DFT results

ωB97X-D3(BJ) predicts that gaseous MoCl3(NH2) (name: amidotrichloromolybdenum) has a Hirshfeld spin population on the NH2 ligand of 0.07.